Computed values

O-covered Ir(111) (0.25 ML, fcc sites, 2×2), surface O atom (bonded to 3 Ir, and to Si of the adsorbate; 0.1 Å above the adsorbate-free surface's top heavy atom) beside intact adsorbed SiHCl3, adsorbed at a surface density of 0.98 × 10¹⁴ per cm² / r2SCAN on r2SCAN+rVV10 geometries (remark: partly dissociated, with a bond stretched by over 18%; at best metastable, as a reacted form is lower) / O Bader charge (ground state) -1.11 e / Bader charge of O with the core hole (hole charge included) -0.80 e
α-Al2O3 (R-3c, #167), N interstitial defect, charge -1, atom: O with 1 N at 1.50 Å and 2 Al at 1.81 to 1.88 Å, 1.5 Å from the defect / r2SCAN meta-GGA / net Bader charge on O in the ground state -1.12 e / defect-induced change in the Bader charge on oxygen 0.55 e
(2×1)-reconstructed Si(100) surface with each dimer atom capped by one H, O atom (in C10H14IrO4; bonded to C and Ir; one of 4 alike) of the adsorbed product of the step Si-H* + Ir(acac)3 → Si-Ir(acac)2* + Hacac, adsorbed at a surface density of 0.85 × 10¹⁴ per cm² / r2SCAN on r2SCAN+rVV10 geometries (remark: the product may have lower forms; less sure, as electrons probably drifted into a level that the hole pulls down) / Bader charge of O with the core hole (hole charge included) -0.69 e / screening electrons gained by the adsorbate with the core hole (Bader count, which overstates charge transfer) 0.20
monoclinic HfO2, Al–N defect pair (Al_Hf–N_O), q = +2, 3-fold coordinated O site, host O–Hf bond lengths 2.04–2.14 Å / r2SCAN meta-GGA / mean QTAIM charge q(O) of 2 atoms 1.9 Å from the centre of the defect -0.90 e / mean QTAIM charge q(O) of 2 atoms 2.4 Å from the centre of the defect -1.44 e / Bader atomic charge at a single Hf site (distance to defect centre: 2.7 Å) 2.60 e / mean QTAIM charge q(O) of 2 atoms 2.8 Å from the centre of the defect -1.44 e / mean QTAIM charge q(O) of 2 atoms 3.1 Å from the centre of the defect -1.31 e / 2-atom average QTAIM charge for the lower-valued of 2 kinds of O site 3.4 Å from the defect centre -1.35 e
rutile GeO2, Ti atom occupying a Ge lattice site, charge 0, atom: O with 2 Ge at 1.88 to 1.90 Å and 1 Ti at 1.93 Å, 1.9 Å from the defect / r2SCAN meta-GGA / net Bader charge on O in the ground state -1.26 e / defect-induced change in the Bader charge on oxygen 0.03 e
dried amorphous SiO2, with strained, exposed Si and 1.4 free OH per nm², O atom (bonded to H and C; donating an H bond to O) of intact adsorbed EtCOOH, coverage 0.69 per nm² / r2SCAN on r2SCAN+rVV10 geometries (remark: one small patch, and a learned potential made the glass; the surface is metastable, as it has a lower form; at best metastable, as a reacted form is lower) / O Bader charge (ground state) -1.20 e / Bader charge of O with the core hole (hole charge included) -0.69 e / screening electrons gained by the adsorbate with the core hole (Bader count, which overstates charge transfer) 0.17
gaseous tetramethoxozirconium (Zr(OMe)4), O atom (bonded to C and Zr; one of 4 alike), free gas-phase molecule / r2SCAN on r2SCAN+rVV10 geometries / O Bader charge (ground state) -1.26 e / Bader charge of O with the core hole (hole charge included) -0.71 e
InGaZnO4 (amorphous, 6.9 surface OH per nm²), surface O atom (bonded to H and Ga, and to Si of the adsorbate; 1.4 Å below the adsorbate-free surface's top heavy atom) beside intact adsorbed SiH3(NMe2), adsorbed at a surface density of 0.86 × 10¹⁴ per cm² / r2SCAN on r2SCAN+rVV10 geometries (remark: one small patch, and a learned potential made the glass; the surface is metastable, as it has a lower form; partly dissociated, with a bond stretched by over 18%) / O Bader charge (ground state) -1.44 e / Bader charge of O with the core hole (hole charge included) -0.96 e